Crystal; System; Method; Remark; Result
SiO2(101) surface (α-cristobalite) bearing 4.9 OH/nm² as single silanols; "reaction O-AlEt2* + OH → O-AlEt(OH)* + Et (ligand's substitution by a radical; following O-H* + AlEt3 → O-AlEt2* + C2H6; the grafted Al is bonded to one O and one OH of the surface), 1.63 nm² surface cell"; r2SCAN+rVV10; -; "Bader charge of the reacting Al atom at the transition state 2.47 e; Bader charge of the reacting C atom at the transition state -0.25 e; Bader charge of the reacting O atom at the transition state -1.40 e"
α-AlF3(01-12) at its sixfold site; ligand transfer F* + SiCl(CH3)3 → Cl* + SiF(CH3)3, which hands Cl to a top Al atom (originally bonded to 6 F), 1.92 nm² cell; r2SCAN+rVV10; -; "Bader charge of the reacting Al atom at the transition state 2.63 e; Bader charge of the reacting F atom at the transition state -0.89 e; Bader charge of the reacting Si atom at the transition state 2.88 e; Bader charge of the reacting Cl atom at the transition state -0.75 e"
hydroxylated α-Al2O3(0001), with 15.3 bridging OH per nm²; "reaction O-AlMeCl* + N2O → O-AlCl(OMe)* + N2 (oxidant's insertion; following O-H* + AlMe2Cl → O-AlMeCl* + CH4; the grafted Al is bonded to one O and two OH of the surface), 1.37 nm² cell"; r2SCAN+rVV10; charges from the smooth valence density; "Bader charge on the reacting Al atom in the transition state 2.47 e; Bader charge on the reacting C atom in the transition state -0.38 e; Bader charge on the reacting N atom in the transition state 0.05 e; Bader charge on the reacting O atom in the transition state -0.61 e"
otherwise adsorbate-free AlAs(110) surface; "reaction Ga(CH3)2* → GaCH3* + CH3* (decomposition of an adsorbed fragment; the group's CH3 moves to a surface Al atom that is three or more bonds from its site, and its Ga atom bonds to a surface As atom that is two bonds from its site) at two bonded surface atoms (Al-CH3 and As-Ga(CH3)2), 1.36 nm² surface cell"; r2SCAN+rVV10; -; "Bader charge of the reacting Al atom at the transition state 2.16 e; Bader charge of the reacting As atom at the transition state -1.97 e; Bader charge of the reacting Ga atom at the transition state 0.97 e; Bader charge of the reacting C atom at the transition state -0.72 e"
otherwise clean AlN(10-10); "reaction N2H4(g) + H* → N2H3* + H2(g) (exchange with a surface group; the molecule's H atom bonds to the surface group's H atom, and the rest of the molecule stays on the surface) at a surface Al atom, 1.23 nm² cell"; r2SCAN+rVV10; "the saddle covers only a later part of the step; the saddle may be that of another motion; charges from the smooth valence density"; "Bader charge on the reacting Al atom in the transition state 2.42 e; Bader charge on the reacting N atom in the transition state -1.16 e"